PET-OMat-S (machine-learned potential) gives a neutral antimony-on-aluminum antisite defect (site 2 of 4) in Al₆As₃SbP₂ (space group #8) (36-atom cell, μi = μi(pure element)) a formation energy E_f of 2.25 eV.
MACE-MPA-0 (machine-learned potential) gives a neutral O interstitial in TiZrN2 (space group P4/mmm) (32-atom cell, from the pure elements) a formation energy E_f of -0.53 eV.
LAK gives a neutral C interstitial in WRuIr2O8 (space group Cmmm) (24-atom cell, from the pure elements) (remark: doubtful: it includes the strain energy of another functional's geometry) a formation energy E_f of 3.27 eV.
PET-MAD-S 1.6 (machine-learned potential) gives a neutral sulfur-on-lead antisite defect (site 3 of 3) in SnPb₅S₄Se₂ (space group #10) (24-atom cell, μi = μi(pure element)) a formation energy E_f of 3.00 eV.
PBEsol gives a neutral Si-on-C antisite (site 5 of 5) in TaSi4C5 (space group R3m) (40-atom cell, from the pure elements) a formation energy E_f of 3.30 eV.
MACE-MPA-0 (machine-learned potential) predicts that a neutral nickel-on-copper antisite defect in Ag₃CuNi₂Sn₂ (space group #38) (32-atom cell, μi = μi(pure element)) has a formation energy E_f of 0.00 eV.
MACE-MPA-0 (machine-learned potential) gives a neutral Ta-on-V antisite in TaVC (space group P3m1) (27-atom cell, from the pure elements) a formation energy E_f of -0.08 eV.
LDA predicts that a neutral tantalum vacancy (4-fold site) in pentatantalum trisilicide (Ta₅Si₃) (space group #69) (32-atom supercell, Si-rich conditions) (remark: doubtful: it includes the strain energy of another functional's geometry) has a formation energy E_f of 1.90 eV.
MACE-MPA-0+D3(BJ) (machine-learned potential) predicts that a neutral titanium vacancy in STO (SrTiO₃) (space group #38) (30-atom cell, μi = μi(pure element)) has a formation energy E_f of 14.81 eV.
PET-MAD-S 1.6 (machine-learned potential) predicts that a neutral Si vacancy in Si2GeSn (space group P-4m2) (32-atom cell, from the pure elements) has a formation energy E_f of 1.86 eV.
PBE gives a neutral Zn vacancy (site 2 of 3) in MgZn5O6 (space group R3) (24-atom cell, from the pure elements) a formation energy E_f of 5.43 eV.
r2SCAN gives neutral interstitial hydrogen in Cu₂InAlO₄ (space group #12) ((001) biaxial strain ε = -0.5% (indexed on the ordered crystal's axes), 32 atoms per cell, elemental reference states) (remark: doubtful: it includes the strain energy of another functional's geometry) a formation energy E_f of 0.75 eV.
PET-OMat-S (machine-learned potential) gives a neutral Pb vacancy (8-fold site) in PbHfO3 (space group Pbam) (40-atom cell, from the pure elements) a formation energy E_f of 3.76 eV.
PBEsol predicts that a neutral titanium vacancy (site 1 of 4) in Ti₃CN₂ (space group #12) (36-atom cell, μi = μi(pure element)) has a formation energy E_f of 4.63 eV.
PBEsol predicts that a neutral tellurium-on-selenium antisite defect in Zn₄SeTe₃ (space group #38) (32-atom cell, μi = μi(pure element)) has a formation energy E_f of 0.39 eV.
SevenNet-0+D3(BJ) (machine-learned potential) predicts that a neutral aluminum vacancy in ScGa₂AlN₄ (space group #156) (32-atom cell, μi = μi(pure element)) has a formation energy E_f of 9.07 eV.
PBEsol gives a neutral phosphorus-on-gallium antisite defect in zinc-blende gallium phosphide (space group #216) (32-atom supercell, P-rich conditions) a formation energy E_f of 1.92 eV.
revPBE predicts that a neutral silicon vacancy (site 2 of 2) in NbSi₂C₃ (space group #156) (24-atom cell, μi = μi(pure element)) (remark: doubtful: it includes the strain energy of another functional's geometry) has a formation energy E_f of 4.77 eV.
PBEsol predicts that a neutral oxygen vacancy (site 5 of 6) in MgCd₃Zn₂O₆ (space group #156) (36-atom cell, μi = μi(pure element)) has a formation energy E_f of 1.82 eV.
PBEsol predicts that a neutral C interstitial in TiNb4CN4 (space group C2/m) (30-atom cell, from the pure elements) has a formation energy E_f of 4.36 eV.
optB86b-vdW predicts that neutral interstitial silicon in 4H-silicon carbide (32-atom supercell, C-rich conditions) (remark: doubtful: it includes the strain energy of another functional's geometry) has a formation energy E_f of 10.12 eV.
MACE-MPA-0 (machine-learned potential) gives a neutral oxygen vacancy (site 3 of 4) in SnGe₂SiO₈ (space group #3) (24-atom cell, μi = μi(pure element)) a formation energy E_f of 3.90 eV.
PBEsol predicts that a neutral aluminum-on-scandium antisite defect in ScAl₃O₆ (space group #164) (40-atom cell, μi = μi(pure element)) has a formation energy E_f of 1.42 eV.
PBEsol predicts that a neutral gallium-on-vanadium antisite defect in Mg₂GaVP₄ (space group #82) (32-atom cell, μi = μi(pure element)) has a formation energy E_f of 0.93 eV.
PBE+D3(BJ) gives a neutral Al interstitial in Al3As2Sb (space group P3m1) (24-atom cell, from the pure elements) (remark: doubtful: it includes the strain energy of another functional's geometry) a formation energy E_f of 2.41 eV.
PET-OMAD-S (machine-learned potential) predicts that a neutral gallium vacancy in GaAl₂P₃ (space group #21) (24-atom cell, μi = μi(pure element)) has a formation energy E_f of 4.46 eV.
PBEsol predicts that a neutral Fe-on-Ge antisite in Cu2FeGeS4 (space group I-42m) (32-atom cell, from the pure elements) (remark: not the ground state; doubtful: it includes the strain energy of another functional's geometry) has a formation energy E_f of 0.89 eV.
r2SCAN gives a neutral Au-on-In antisite (4-fold site) in RbAu4In6 (space group P-6m2) (33-atom cell, from the pure elements) a formation energy E_f of 0.40 eV.
PBEsol gives a neutral Ag vacancy in Au3Ag (space group R-3m) (32-atom cell, Au-rich) a formation energy E_f of 0.77 eV.
LDA gives a neutral Sn-on-Se antisite (site 3 of 4) in a sheet of Sn2GeS2Se4 (27-atom cell, from the pure elements) (remark: doubtful: it includes the strain energy of another functional's geometry) a formation energy E_f of 0.25 eV.
MACE-MPA-0 (machine-learned potential) gives a neutral tin vacancy in SnSi₃ (space group #160) (28-atom supercell, Si-rich conditions) a formation energy E_f of 2.23 eV.
PBE+D3 gives neutral interstitial silicon in CdSiN₂ (space group #160) (28-atom cell, μi = μi(pure element)) (remark: doubtful: it includes the strain energy of another functional's geometry) a formation energy E_f of -0.52 eV.